Simulation summary

With rev-vdW-DF2, we obtain for Ti(CH3CH(CH3)O)4(NH3) adsorbed on N/Ti-terminated TiN(100) a shortest bond from adsorbate Ti to surface N of 1.99 Å, a shortest bond from adsorbate Ti to surface Ti of 2.92 Å, a shortest bond from adsorbate O to surface Ti of 2.09 Å, a longest C-C bond length within the adsorbate of 1.53 Å, a longest Ti-O bond length within the adsorbate of 2.05 Å and a longest C-O bond length within the adsorbate of 1.43 Å.